DFT results

Hf2Ir2BiSb (hafnium iridium bismuth antimonide) (space group P-4m2) | r2SCAN-L | ΔE_mix vs. F-43m HfIrSb and F-43m HfIrBi: 4.042 meV atom⁻¹